Calculated properties

Formula  Space group  Case  Method  Remark  Result
Ni2P2O7  Fdd2  -  r2SCAN+U  -  formation enthalpy -2.07 eV atom⁻¹
rhombohedral MnCN2  R-3m  (01-12) surface  DFT (r2SCAN)  -  surface formation energy 0.43 J/m²
monoclinic NiAu4S3  Pm  -  r2SCAN+rVV10  the magnetic order is undecided  net magnetic moment μ 0.04 μB/atom
hexagonal ScNi2B  P6222  -  DFT (r2SCAN)  -  formation enthalpy -0.56 eV atom⁻¹